Ru at the Σ13 (320)[001] STGB in fcc Cu (substituting for Cu 2.7 Å from the boundary plane, one solute atom per 0.69 nm²) was studied in DFT-r2SCAN (remark: this method missed its lab check), where its segregation energy from a substitutional site in bulk Cu (negative if bound) equals -0.04 eV.